Simulation summary

* aqueous cleavage of the Ge-Si bond of Ge(OSiH3)(SiH3)2-SiH3 (a cluster model of SiGe under its native oxide) by water, 3 further explicit waters, in pure water, direct path with no adduct: PBE0-D3(BJ)/SMD//B3LYP-D4 (remark: this method missed its lab check) Gibbs energy change ΔG for forming the prereaction complex from the separated reactants at 25 °C 18.7 kJ/mol, activation free energy with respect to the isolated reactants at 25 °C (Ge–Si scission with Ge–O formation and H transfer) 160.6 kJ/mol, Gibbs energy ΔG of the post-reactive complex relative to the reactants at infinite separation (25 °C) 16.9 kJ/mol